## AgHg2BS4 (Pmn21, #31), (010) surface
r²SCAN+rVV10 results
surface formation energy: 0.37 J m-2

## Na5YO4 (Immm), (121) surface
r2SCAN meta-GGA results
surface formation energy: 0.62 J m-2

## W2CoB2 (Immm, #71), (112) surface, no spin
r2SCAN meta-GGA results
surface formation energy: 3.28 J m-2

## Th2Tl (I4/mcm, #140), (332) surface
r2SCAN meta-GGA results
surface formation energy: 1.09 J m-2